With GGA-PBEsol, we obtain for MnPd (Cmmm) (remark: not the ground state) a wavenumber of the lowest-lying optical phonon at the Brillouin zone centre (negative if imaginary) of 82.85 cm⁻¹. Calculations on IrSb (P63/mmc) (+3.6% uniaxial strain along [1-100]) with GGA-PBEsol yield a wavenumber of the lowest-lying optical phonon at the Brillouin zone centre (negative if imaginary) of 12.09 cm⁻¹.